Relaxed structures from a DFT study of these cases:
- cleavage on the (0001) plane of V2AlC (P63/mmc); MAX-phase structure
- the (0001) surface of V2AlC (P63/mmc); MAX-phase structure, cut between atomic planes 2.15 Å apart, with V outermost on one side and Al on the other

They can include metastable forms, forms that only their symmetry keeps from distorting, and reference structures, such as a clean host or a free molecule. Many lattices were held, and may come from another functional. Learned potentials proposed many of the starting structures, and made any amorphous part.

A slab (4 Al, 4 C and 8 V atoms), relaxed in r2SCAN with the first 5 atoms held:
16
Lattice="2.8846 0 0 1.4423 2.4981 0 0 0 36.6" pbc="T T F"
V 1.442 0.833 14.961
C 0 0 16.086
V 2.885 1.665 17.211
Al 1.442 0.833 19.365
V 2.885 1.665 21.519
Al 1.442 0.833 6.253
V 2.885 1.665 8.407
C 0 0 9.527
V 1.442 0.833 10.646
Al 2.885 1.665 12.804
C 0 0 22.633
V 1.442 0.833 23.746
Al 2.885 1.665 25.903
V 1.442 0.833 28.07
C 0 0 29.217
V 2.885 1.665 30.259

A slab (4 Al, 4 C and 8 V atoms, net moment 0.6 μB), relaxed in r2SCAN with the first 5 atoms held:
16
Lattice="2.8846 0 0 1.4423 2.4981 0 0 0 36.6" pbc="T T F"
V 1.442 0.833 14.961
C 2.884 0 16.086
V 2.884 1.666 17.211
Al 1.442 0.833 19.365
V 2.884 1.666 21.519
Al 1.436 0.83 6.252
V 2.878 1.662 8.407
C 4.32 2.495 9.527
V 1.436 0.829 10.646
Al 2.88 1.663 12.802
C 0 0.001 22.635
V 1.443 0.834 23.749
Al 2.889 1.668 25.91
V 1.45 0.838 28.072
C 0.008 0.005 29.221
V 2.893 1.671 30.28
